Crystal; Symmetry; Case; Method; Result
Ta3Te; Pm-3n; -; MS-PBEl; density of states within about 0.2 eV of the Fermi level 0.520 states/eV per atom
TiVGaAl; Pmmm; -; WC; "density of states within about 0.2 eV of the Fermi level 0.700 states/eV per atom; mean Fermi velocity 3.898 10⁵ m/s"
HfNbIn; I4mm; -; mBEEF; "density of states within about 0.2 eV of the Fermi level 0.990 states/eV per atom; mean Fermi velocity 2.594 10⁵ m/s"
Li5Cu; P4/mmm; on the lattice of Ag5Cu; optB88-vdW; density of states within about 0.2 eV of the Fermi level 0.422 states/eV per atom
CuZnI3Br; P1; -; r2SCAN+D3(BJ); density of states within about 0.2 eV of the Fermi level 1.106 states/eV per atom
Nb4W3Al; Pmmm; -; DFT-r2SCAN; density of states within about 0.2 eV of the Fermi level 0.510 states/eV per atom
Sr2AuGa3; P-6m2; -; DFT-r2SCAN; "density of states within about 0.2 eV of the Fermi level 0.636 states/eV per atom; Drude plasma energy (mean over directions) 4.566 eV; Drude plasma energy (in the basal plane) 4.677 eV; Drude plasma energy (along c) 4.337 eV; resistivity times mean free path, ρλ (mean over directions) 14.49 10⁻¹⁶ Ω m²; resistivity times mean free path, ρλ (in the basal plane) 14.46 10⁻¹⁶ Ω m²"
VNbCN; P4/nmm; -; DFT-r2SCAN; density of states within about 0.2 eV of the Fermi level 0.593 states/eV per atom